## β-Ga2O3 [C2/m], In on Ga's site, octahedral Ga site, neutral
r²SCAN results
d(In–O) to the closest O atom: 2.08 angstrom
radial force constant of the shortest In–O pair: 9.1 eV/Å²
distance from In to each of its 2nd to 3rd closest O neighbors: 2.10 angstrom
In–O stretching force constant for the 2nd to 3rd nearest O atoms: 8.5 eV/Å²
In–O distance (4th nearest O atom): 2.16 angstrom
bond-stretching force constant k between In and its 4th closest O atom: 5.9 eV/Å²

## wurtzite zinc oxide, point defect In_{Zn}, net charge +1 e
HSE06 results
d(In–O) for the 3 closest O atoms: 2.05 angstrom
In–O bond-stretching force constant (3 nearest O neighbours): 11.3 eV/Å²
In–O distance (4th nearest O atom): 2.07 angstrom
bond-stretching force constant k between In and its 4th closest O atom: 10.1 eV/Å²

## monoclinic zirconium dioxide [P21/c], point defect In_{Zr}, net charge -1 e
GGA-PBEsol results
In–O distance (7th nearest O atom): 2.37 angstrom
bond-stretching force constant k between In and its 7th closest O atom: 0.2 eV/Å²

## wurtzite beryllium oxide [P63mc], point defect In_{Be}, net charge -1 e
GGA-PBEsol results
remark: from a small supercell, whose images affect the defect strongly
d(In–O) for the 3 closest O atoms: 2.11 angstrom
In–O bond-stretching force constant (3 nearest O neighbours): 10.8 eV/Å²
In–O distance (4th nearest O atom): 2.32 angstrom
bond-stretching force constant k between In and its 4th closest O atom: 5.0 eV/Å²